Computed values

HZO (Pc), H(i)–C(O) center, O position, neighbour shell 1 Hf + 2 Zr averaging 2.11 Å, spin moment 0 μB at q = +3, 1 μB at q = +2, metastable at q = +2 by HISS + one-dimensional multiphonon theory with HSE06 coupling (remark: it has rearranged away from the named sites; one charge is never the lowest (negative U); the carrier changes its orbital on the way; from an extrapolated curve; near or past the s-wave limit, so it only shows fast capture; such values missed their lab check badly, and real capture can be far faster) => direct nonradiative multiphonon electron capture cross section at T = 300 K, initial charge state +3 1.1e-12 cm²
SiHCl3(ads) → SiHCl2(ads) + Cl(ads) on Ti5Si3(0001) with mixed Si/Ti termination by harmonic transition-state theory on RPBE//rev-vdW-DF2 (remark: the saddle has no imaginary mode on a rigid slab; the program warned about an electronic state; the barrier may be too low, as DFT didn't follow the whole path; it probably has a faster way to split) => log10 of the fraction of gas-phase collisions with the surface that lead to reaction at 300 °C 0.0
first reaction intermediate for F⁻(aq) cleaving the Si-Si bond of Si(SiH3)(OH)2-SiH3 (a silicon cluster model), no further explicit waters, etchant at 1 mol/L, associative path; at this point: adduct by ωB97M-V/SMD//B3LYP-D4 => Wiberg bond index of the Si–Si bond to the leaving group 0.85, IAO charge on the central Si atom 1.27 e, leaving Si atom charge (IAO) 0.24 e, Si-F WBO (newly formed bond) 0.41
SnSSe (S-Sn-Se upward) on ZrS2, AbC AcB stacked heterobilayer, sites labeled bottom to top, uppercase for anions and lowercase for cations, strained to the same lattice parameter by HSE06-D3(BJ) on r²SCAN+rVV10 geometries (remark: not checked against measurements) => electrostatic potential step Δφ across the slab (vacuum above minus below) 319.6 mV
bixbyite In2O3 (Ia-3), Mg on In's site next to a vacancy of In, on the In site with 6 O neighbours at a mean 2.18 Å and the In site with 6 O neighbours at a mean 2.19 Å, net spin 4 μB at charge +2 and 3 μB at charge +1 by DD-r²SCAN (remark: the same atoms are lower as another defect; such barriers missed their lab check, and real ones can be far lower) => activation barrier for capture of an electron at charge +2, Marcus model 0.47 eV
reaction Rh(EtCp)(chd)* → Rh(cyclo[CH2CHCHCHCHCH])(EtCp)* + H* on Rh(211) precovered with 7.3 CO per nm², 1.78 nm² cell, chd: 1,3-cyclohexadiene by RPBE//rev-vdW-DF2 (remark: the barrier may be far too high, as the path may not begin at the reactant's lowest pose; the barrier may be too low, as DFT didn't follow the whole path; the reactant is unbound in this method, so this means little) => energy barrier for the surface reaction from the adsorbed initial state 2.19 eV
In-Ga-O in the amorphous phase (In:Ga at. ratio 1:5), O atom (bonded to 3 Ga at 1.82 to 1.99 Å), non-defective cell, melt-quench realization 8 by LAK on r²SCAN geometries (remark: such values missed their lab check; a learned potential made the glass) => ¹⁷O quadrupole coupling C_Q (eQV_zz/h) 4.64 MHz
perovskite (BaTiO3)_8 containing 2 substitutional Pb at Ba positions, one special quasirandom structure, stress-free, monoclinic Cm by r²SCAN+rVV10 (remark: not checked against measurements) => largest O displacement magnitude u_max from ideal positions 0.04 Å